Calculated properties

An O atom (bonded to 2 In and 1 Zn; to 3 In and 1 Zn without the defect; 1.68 Å from the defect) at interstitial H (charge -1; as a hydroxyl; nearest metals Zn at 2.4 Å, In at 2.6 Å, In at 2.9 Å, In at 3.0 Å and In at 3.0 Å) in amorphous In-Zn oxide (In:Zn = 5:1) was studied in LAK on r2SCAN geometries (remark: such values missed their lab check; a learned potential made the glass; the structure isn't a minimum in HSE06; it may ionize in a larger cell; metals trap two of the electrons, and in HSE06 such forms are almost never as stable as charge +1; includes a lasting rearrangement of the glass), where its ¹⁷O quadrupolar coupling constant C_Q equals -2.61 MHz.